DFT results

ordered Hf$_{0.8}$Zr$_{0.2}$Co (P4/mmm, no. 123) by HSE06 -> spin polarization near the Fermi level 64.21 %